{"formula": "O vacancy with added 2 H near the interface of nitrided SiO2 on the polar faces of 4H-SiC", "case": "0.9 Å into the amorphous SiO2 from interface 1, the Si face, (0001), of 4H-SiC against nitrided SiO2", "xc": "hybrid DFT (HSE06)", "remark": "one site in one model; this method missed its lab check", "transition level above valence band of 4H-SiC (+2/0) [eV]": 0.62}
{"formula": "gaseous AlH2(NHMe)", "case": "name: dihydrido(methylamido)aluminium", "xc": "ωB97M-V//ωB97X-D3(BJ)", "vertical ionization energy [eV]": 9.16}
{"formula": "wurtzite GaN", "sg": "P63mc", "case": "Al on Ga's site next to interstitial N, charge +1, spin 1, about Cs symmetry, nucleus: Ga with 4 N at 1.92 to 1.95 Å, 4.56 Å from the atom with the most spin, mean of 2 alike", "xc": "PBEsol on HSE06 geometries", "quadrupole coupling eQVzz/h of ⁶⁹Ga [MHz]": -6.92, "net spin on the atom (in its Voronoi cell) [electrons]": 0.005}
{"formula": "NH₃* + O* -> NH₂* + OH* on Mo (321)", "xc": "optB88-vdW//rev-vdW-DF2", "remark": "the same calculation in rev-vdW-DF2 missed its lab check; a lower minimum lies just before the saddle", "activation barrier from the separately adsorbed reactants [eV]": 0.67}
{"formula": "magnesium–rhodium neutral-atom pair in isolation", "case": "lowest electronic state identified", "xc": "scalar-relativistic r2SCAN", "energy of the next electron configuration found above the lowest (0.2 Å apart) [eV]": 0.77, "energy of the next electron configuration found above the lowest (0.25 Å apart) [eV]": 0.75, "energy of the next electron configuration found above the lowest (0.3 Å apart) [eV]": 0.67, "energy of the next electron configuration found above the lowest (0.35 Å apart) [eV]": 0.54, "energy of the next electron configuration found above the lowest (0.4 Å apart) [eV]": 0.31, "energy of the next electron configuration found above the lowest (0.5 Å apart) [eV]": 0.92}
{"formula": "an O vacancy in amorphous InGaZnO4 of low density (4.75 g/cm³)", "case": "168-atom sample no. 7", "xc": "DD-PBE0 + transition-state theory with r2SCAN prefactors", "remark": "a learned potential made the glass; not checked against measurements", "activation energy of the defect's diffusivity (charge +2, 100 to 400 °C) [eV]": 1.65, "log10 of the diffusivity's Arrhenius prefactor in cm²/s (charge +2, 100 to 400 °C)": -3.2}
{"formula": "gaseous Mn2(CO)10", "case": "name: dimanganese decacarbonyl", "xc": "ωB97X-D3(BJ)", "zero-point energy [eV]": 2.431}
{"formula": "parallel bilayer InSe sliding from the AbbA BccB to the AbbA CaaC configuration", "case": "under -2% biaxial strain, stacking listed bottom to top, anions in uppercase", "xc": "r2SCAN+rVV10", "remark": "not checked against measurements", "peak interlayer shear stress [MPa]": 274, "2D elastic constant C11 of one layer [N/m]": 67.5, "2D elastic constant C12 of one layer [N/m]": 22.0}
{"formula": "alpha-Al2O3", "sg": "R-3c", "case": "Si on Al's site next to interstitial H, in its lowest form at each charge", "xc": "DFT (r2SCAN)", "remark": "the supercell may bias an open shell's anisotropy; not checked against measurements", "slope of the formation energy with tensile biaxial strain in the (001) plane (charge -1, Fermi level at the valence band top) [meV/%]": -362, "slope of the formation energy with tensile strain under uniaxial stress along [100] (charge -1, Fermi level at the valence band top) [meV/%]": -128}
{"formula": "gas-phase dissociation SnCl2(NMe2)⁻ → SnCl(NMe2) + Cl⁻", "xc": "ωB97M-V//ωB97X-D3(BJ)", "remark": "not checked against measurements", "dissociation energy at 0 K [eV]": 1.76}
{"formula": "*SiBr₂N(CH₃)₂ → *N(CH₃)₂ + *SiBr₂ on the Si-terminated (101̄2) facet of NbSi₂", "xc": "rev-vdW-DF2", "remark": "this method missed its lab check", "activation barrier from the adsorbed reactant [eV]": 0.53}
{"formula": "oxidation of the Si–Ge bond in the SiGe cluster model Si(GeH₃)F₂-GeH₃ by H₂O₂ in aqueous solution", "case": "reactants plus 3 explicit H2O, etchant conc. 1 M, multistep oxidative route", "xc": "B3LYP-D4/C-PCM", "remark": "this method missed its lab check; ωB97M-V's barriers for Ge and SiGe are far above those from measured etch rates", "Gibbs energy rise at 25 °C (between the two points that set ωB97M-V's barrier) [kJ/mol]": 64.1}
{"formula": "gas-phase ion-pair formation e⁻ + AlCl3(NCMe) → AlCl2(NCMe)⁺ + Cl⁻ + e⁻", "case": "NCMe: acetonitrile", "xc": "B2GP-PLYP-D3(BJ)//ωB97X-D3(BJ)", "remark": "not checked against measurements", "thermochemical threshold energy at 0 K [eV]": 7.44}
{"formula": "the reaction cyclo[C(C)CCCHCHCH]* → CCCHCHCHCC* on Ru(10-15)", "xc": "rev-vdW-DF2", "C-C distance in the transition state (breaking bond) [Å]": 2.03, "magnitude of the transition state's imaginary frequency (rigid slab) [cm-1]": 337, "net Bader charge on the adsorbate in the transition state [e]": -1.40, "zero-point correction to the forward barrier [eV]": -0.07}
{"formula": "gas-phase EI fragmentation pathway W(CO)₅(OH₂) + e⁻ → [W(CO)₄(OH₂)]⁺ + CO + 2e⁻", "xc": "B2GP-PLYP-D3(BJ)//ωB97X-D3(BJ)", "remark": "not checked against measurements", "thermochemical threshold energy at 0 K [eV]": 9.33}
{"formula": "a free-standing (100) film of 6 cation layers cut from antipolar orthorhombic (Pbca) HfO2", "case": "indexed on a 10.0 × 5.2 × 5.0 Å cell, at -3% biaxial strain, bare", "xc": "HSE06 on r2SCAN+rVV10 geometries", "remark": "not checked against measurements; it may have no barrier to the lower form; only metastable", "surface energy (mean of both faces, relative to the equally strained crystal) [J/m²]": 1.94, "energy relative to the bulk monoclinic (P21/c) phase without strain [meV per cation]": 646.3, "magnitude of the difference between its faces' vacuum levels [eV]": 0.00}